First-principles data

Calculations on IrSbS in Pca21 with r2SCAN+rVV10 yield a computed smallest direct band-gap energy Eg,dir of 1.80 eV.

Calculations on HfNiGa(10-11) in P-62m, no. 189 (no spin) with r2SCAN yield a work function φ of 3.7 eV.

Calculations on TiPo in P63/mmc, no. 194 with r2SCAN yield a formation energy from the elements of -0.4 eV atom⁻¹.

With r2SCAN, we obtain for MnFe6Ge6 in P6/mmm, no. 191 a formation energy from the elements of 0.0 eV atom⁻¹.